Calculated properties

We ran PBEsol on ordered ZrSe₀.₂₅S₀.₇₅ (I4mm) (remark: doubtful) and found that its energy of mixing from ZrS and ZrSe in the P4/nmm structure is 22.13 meV/atom.